{"formula": "SiO2(101) (α-cristobalite, single SiOH: 4.9 nm⁻²)", "case": "Si atom (in C2H7O3Si; bonded to 3 O, and to O of the surface) of the adsorbed product of the step O-Si(nPr)(OMe)2* + H2O → O-Si(OH)(OMe)2* + C3H8 (earlier: Si(nPr)(OMe)3 binds at O-H and loses OMe as MeOH), θ = 0.61 nm⁻²", "xc": "r²SCAN ΔSCF on r²SCAN+rVV10 geometries", "remark": "not checked against measurements; the product may have lower forms", "core-level Si 2p3/2 binding-energy shift (relative to Si bonded to 3 O and C in gaseous Si(nPr)(OMe)3) [eV]": 1.23, "initial-state part of the Si 2p3/2 shift (relative to Si bonded to 3 O and C in gaseous Si(nPr)(OMe)3) [eV]": 1.55, "final-state (screening) part of the Si 2p3/2 shift (relative to Si bonded to 3 O and C in gaseous Si(nPr)(OMe)3) [eV]": -0.32}
{"formula": "a-Al2O3 (7.2 OH/nm²)", "case": "Si atom (bonded to C and 3 Cl, and to O of the surface) of intact adsorbed SiMeCl3, θ = 0.90 nm⁻²", "xc": "HSE06 ΔSCF on r²SCAN+rVV10 geometries", "remark": "not checked against measurements; one small patch, and a learned potential made the glass; the surface is metastable, as it has a lower form; at best metastable, as a reacted form is lower; a bond of the surface opens", "core-level Si 2p3/2 binding-energy shift (relative to Si bonded to C and 3 Cl in gaseous SiMeCl3) [eV]": -1.32}
{"formula": "clean (-111)-oriented monoclinic HfO2 surface", "case": "Si atom (bonded to N and 3 C) of intact adsorbed SiMe3(NMe2), θ = 0.76 nm⁻²", "xc": "PBEsol ΔSCF on r²SCAN+rVV10 geometries", "remark": "not checked against measurements", "Si 2p3/2 core-level shift (CLS) referenced to Si with one N and 3 C neighbors in the free SiMe3(NMe2) molecule [eV]": 0.34}
{"formula": "bare, unpassivated (110) NiAl", "case": "Si atom (bonded to H and 3 N) of intact adsorbed SiH(NMe2)3, θ = 1.08 nm⁻²", "xc": "RPBE ΔSCF on r²SCAN+rVV10 geometries", "remark": "not checked against measurements; at best metastable, as a reacted form is lower; the hole is probably overscreened in this small cell", "core-level Si 2p3/2 binding-energy shift (relative to Si bonded to H and 3 N in gaseous SiH(NMe2)3, after adding the adsorbate-free surface's work function) [eV]": 0.70}
{"formula": "uncovered (110) face of molybdenum", "case": "Si atom (in C5H13O2Si; bonded to 2 O and C, and to 2 Mo of the surface) of reacted Si(nPr)(OMe)3 (split into C5H13O2Si (on Mo) and CH3O (on Mo)), θ = 0.65 nm⁻²", "xc": "r²SCAN ΔSCF on r²SCAN+rVV10 geometries", "remark": "not checked against measurements; other products may be lower", "core-level Si 2p3/2 binding-energy shift (relative to Si bonded to 3 O and C in gaseous Si(nPr)(OMe)3, after adding the adsorbate-free surface's work function) [eV]": -1.63, "initial-state part of the Si 2p3/2 shift (relative to Si bonded to 3 O and C in gaseous Si(nPr)(OMe)3, after adding the adsorbate-free surface's work function) [eV]": 1.39, "final-state (screening) part of the Si 2p3/2 shift (relative to Si bonded to 3 O and C in gaseous Si(nPr)(OMe)3, after adding the adsorbate-free surface's work function) [eV]": -3.02}
{"formula": "clean Si(100)-p(2×2) with buckled dimers", "case": "Si atom (bonded to 4 I) of intact adsorbed SiI4, θ = 0.85 nm⁻²", "xc": "PBEsol ΔSCF on r²SCAN+rVV10 geometries", "remark": "not checked against measurements; at best metastable, as a reacted form is lower; less sure, as electrons probably drifted into a level that the hole pulls down", "ΔEB(Si 2p3/2) relative to Si bound to 4 I in SiI4(g) [eV]": -1.97}
{"formula": "(2×2)-O_fcc/Ir(111) at θ_O = 0.25", "case": "Si atom (in Cl3Si; bonded to 3 Cl, and to O of the surface) of reacted SiCl4 (split into Cl3Si (on Ir and O) and Cl (on Ir)), θ = 0.98 nm⁻²", "xc": "RPBE ΔSCF on r²SCAN+rVV10 geometries", "remark": "not checked against measurements; other products may be lower", "Si 2p3/2 BE shift from Si with 4 bonded Cl neighbors in SiCl4 vapor (WF of the adsorbate-free surface added) [eV]": -2.42}
{"formula": "Si3N4(0001) (β phase, NH2: 6.0 nm⁻², NH: 6.0 nm⁻²)", "case": "Si atom (in C4H12NSi; bonded to N and 2 C, and to N of the surface) of the adsorbed product of the step N-H* + SiMe2(NMe2)2 → N-SiMe2(NMe2)* + HNMe2, θ = 0.67 nm⁻²", "xc": "HSE06 ΔSCF on r²SCAN+rVV10 geometries", "remark": "not checked against measurements; the product may have lower forms", "change in Si 2p3/2 binding energy from that of Si bonded to 2 N and 2 C in bis(dimethylamino)dimethylsilane (BDMADMS) vapour [eV]": -1.09}
{"formula": "amorphous InGaZnO4 with 6.9 OH per nm²", "case": "Si atom (bonded to 3 H and N; one of 2 alike) of intact adsorbed trisilylamine, coverage 0.86 per nm²", "xc": "r²SCAN ΔSCF on r²SCAN+rVV10 geometries", "remark": "not checked against measurements; one small patch, and a learned potential made the glass; the surface is metastable, as it has a lower form; at best metastable, as a reacted form is lower", "Si 2p3/2 binding energy shift relative to Si bonded to 3 H and N in gas-phase SiH3(NSi2H6) [eV]": -1.29, "initial-state part of the Si 2p3/2 shift (relative to Si bonded to 3 H and N in gaseous SiH3(NSi2H6)) [eV]": -0.35, "final-state (screening) part of the Si 2p3/2 shift (relative to Si bonded to 3 H and N in gaseous SiH3(NSi2H6)) [eV]": -0.94}
{"formula": "0.25 ML O(hcp)/Ru(0001)-(2×2)", "case": "Si atom (in C3H9Si; bonded to 3 C, and to O of the surface) of reacted SiMe3Cl (split into C3H9Si (on O) and Cl (on Ru)), θ = 0.99 nm⁻²", "xc": "r²SCAN ΔSCF on r²SCAN+rVV10 geometries", "remark": "not checked against measurements; other products may be lower", "Si 2p3/2 XPS chemical shift vs. Si bonded to 3 C and Cl in TMCS vapor with the work function of the adsorbate-free surface added [eV]": -1.30, "initial-state part of the Si 2p3/2 shift (relative to Si bonded to 3 C and Cl in gaseous SiMe3Cl, after adding the adsorbate-free surface's work function) [eV]": 0.36, "final-state (screening) part of the Si 2p3/2 shift (relative to Si bonded to 3 C and Cl in gaseous SiMe3Cl, after adding the adsorbate-free surface's work function) [eV]": -1.66}
{"formula": "bare, unpassivated (110) RuAl", "case": "Si atom (in SiH; bonded to H, and to 2 Ru of the surface) of reacted SiH3 (split into SiH (on Ru) and 2 × H (on Ru)), θ = 1.00 nm⁻²", "xc": "RPBE ΔSCF on r²SCAN+rVV10 geometries", "remark": "not checked against measurements; other products may be lower", "Si 2p3/2 BE shift from Si with 4 bonded H neighbors in SiH4 vapor (WF of the adsorbate-free surface added) [eV]": -3.26}